First-principles data

The band of the Si-N stretch of NH2 bonded to Si (mixed with the motion of the slab's own bonds; 6 modes per cell) at the reacting site before the step N-H* + HfCl4 → N-HfCl3* + HCl on β-Si3N4(10-10) with 4.5 NH2 and 4.5 NH per nm² (1.3 nm² cell) was studied in rev-vdW-DF2, where its average length of the bonds undergoing the stretching vibration equals 1.742 Å.
The band of the O-H stretch of OH bonded to Hf and Si (one mode per cell) at the reacting site before the step O-Hf(OMe)3* + H2O → O-Hf(OH)(OMe)2* + MeOH (earlier: Hf(OMe)4 monomer binds at O-H and loses OMe as MeOH) on (101) surface of α-cristobalite SiO$_{2}$ with 4.9 Q³ silanols/nm² (cell area 1.6 nm²) was studied in r²SCAN+rVV10, where its average length of the bonds undergoing the stretching vibration equals 0.969 Å and its bond-projected interatomic force constant in Cartesian coordinates equals 46.0 eV/Å².
The band of the O-H stretch of weakly hydrogen-bonded OH bonded to Ga (one mode per cell) at the reacting site before the step O-H* + Si2Cl6 → O-Si(SiCl3)Cl2* + HCl (SiCl3 = trichlorosilyl) on a-InGaZnO$_{4}$ (6.9 OH/nm²) (cell area 1.2 nm²) was studied in PBEsol (remark: one small patch, and a learned potential made the glass), where its average length of the bonds undergoing the stretching vibration equals 0.985 Å.
The band of the Hf-O stretch of O bonded to three Hf and Si (one mode per cell) at the reacting site after the step O-H* + Si(nPr)Cl3 → O-Si(nPr)Cl2* + HCl on OH-covered monoclinic HfO$_{2}$($\bar{1}$11) (2.3 terminal OH nm⁻², 2.3 bridging OH nm⁻²) (cell area 1.3 nm²) was studied in PBEsol (remark: the product may have lower forms), where its average length of the bonds undergoing the stretching vibration equals 2.322 Å.
The band of the N-C stretch of CH2 bonded to C and N (mixed with the C-C stretch of CH3 bonded to C; the lower in wavenumber of 2 such; one mode per cell) at the reacting site after the step Si-H* + Hf(NEtMe)4 → Si-Hf(NEtMe)3* + HNEtMe on H-terminated Si(100)-(2×1) (one H per dimer atom) (cell area 1.2 nm²) was studied in PBEsol (remark: the product may have lower forms), where its average length of the bonds undergoing the stretching vibration equals 1.452 Å.
The band of the antisymmetric C-H stretch of CH3 bonded to Al (2 modes per cell) at the reacting site before the step AlMe2* → AlMe* + Me* (earlier: AlMe3 monomer dissociates at its bond to Me) on bare Ru(0001) (1.0 nm² cell) was studied in rev-vdW-DF2 (remark: one Me had left the Al atom beforehand, which the equation doesn't show; other bonds also changed, which the equation doesn't show), where its average length of the bonds undergoing the stretching vibration equals 1.103 Å.
The band of the O-H stretch of hydrogen-bonded OH bonded to three Al (one mode per cell) at the reacting site after the step O-SiMe3* + Al2Me6 → O-Al2Me5* + SiMe4 (earlier: SiMe3(NMe2) binds at O-H and loses NMe2 as HNMe2) on hydroxylated α-Al2O3(0001), with 15.3 bridging OH per nm² (1.4 nm² cell) was studied in rev-vdW-DF2 (remark: the product may have lower forms), where its average length of the bonds undergoing the stretching vibration equals 1.010 Å.
The band of the N-N stretch of NH2 bonded to Mo and N (mixed with the wag of NH2 bonded to Mo and N; one mode per cell) at the reacting site after the step N2H4 → NHNH2* + H* (N2H4 dissociates at a bond to H) on θ_O = 0.5 ML on Mo(110), threefold hollow sites, (2×1) (cell area 1.1 nm²) was studied in PBEsol (remark: the product may have lower forms), where its average length of the bonds undergoing the stretching vibration equals 1.419 Å.
The band of the Co-S stretch of S bonded to C and three Co (mixed with the motion of the slab's own bonds; the lower in wavenumber of 2 such; one mode per cell) at the reacting site after the step EtSH → SEt* + H* (EtSH dissociates at a bond to H) on clean (0001) surface of cobalt (cell area 0.8 nm²) was studied in rev-vdW-DF2 (remark: the product may have lower forms), where its average length of the bonds undergoing the stretching vibration equals 2.164 Å.
The band of the S-H stretch of weakly hydrogen-bonded SH bonded to Ge (one mode per cell) at the reacting site before the step S-H* + SiMe3(NMe2) → S-SiMe3* + HNMe2 on Ge(100)-(2×1) with 0.5 ML SH and 0.5 ML H (one of each on every dimer, SH all on one side of the row) (cell area 1.3 nm²) was studied in r²SCAN+rVV10, where its average length of the bonds undergoing the stretching vibration equals 1.348 Å, its bond-projected interatomic force constant in Cartesian coordinates equals 24.2 eV/Å² and its H-bond length d(H···S) equals 2.85 Å.